Simulation summary

Co2AlTi [P4/mmm, No. 123]
functional: MS2
remark: doubtful: it includes the strain energy of another functional's geometry
energy relative to the composition-weighted average of TiCo and AlCo in their Pm-3m forms: -40.55 meV/atom

Co4Al3Ti [Im-3m, No. 229]
functional: AM05
remark: doubtful: it includes the strain energy of another functional's geometry
energy relative to the composition-weighted average of TiCo and AlCo in their Pm-3m forms: -44.45 meV/atom